Calculated properties

Compound; Symmetry; Case; Functional; Result; experiment
ClOV; Pmmn, #59; neutral vacant vanadium site (Va_V), biaxial ε_∥ = +1.5% on (001), 24 atoms/cell; B3LYP; "calculated largest eigenvalue gap in the neighborhood of the Fermi level 0.452 eV; calculated occupied-unoccupied gap 0.000 eV; total spin magnetic moment of the cell 11 Bohr magnetons; maximum atom-resolved spin moment 1.619 Bohr magnetons"; undoped ClOV (Pmmn): band gap 2.1 eV
Al4PAs2Sb; R3m; (11-20) surface, 6.1 Å film; PBEsol; ionization energy 5.16 eV; -
AlAs5B4; R3m, #160; (11-20) surface plane, 7.0 Å thick; PET-OMat-S (machine-learned potential); specific surface energy 0.93 J m-2; -
TiAu2; I4/mmm; (110) surface, 7.2 Å film; PBEsol; "D(E) averaged from about 0.2 eV below to about 0.2 eV above E_F 0.864 states/eV per atom; maximum atom-resolved spin moment 0.003 Bohr magnetons"; -